crystal  theory  remark  E_ads (vs. isolated atom, negative = bound) [eV]
single Mo adatom on the Cu(100) surface whose outermost layer is one-quarter Ge  RPBE  the same calculation in r2SCAN+rVV10 missed its lab check on metal adatoms; the adatom is metastable, as it's lower once it enters or rearranges the surface; the added element's arrangement is assumed  -2.133
single Mo adatom on the Ru(0001) surface whose outermost layer is one-quarter Mg  RPBE  the same calculation in r2SCAN+rVV10 missed its lab check on metal adatoms; the added element's arrangement is assumed  -5.197